Crystal  Space group  System  Theory  Remark  Result
Ca2Pd3Ga  R-3m  -  MACE-MPA-0 (machine-learned potential)  without LO-TO splitting  highest zone-center phonon 222 cm⁻¹
Mg2AgAlSe4  I-42m  +2.4% biaxial strain in the (001) plane  r2SCAN  -  volume 25.7 Å³ per atom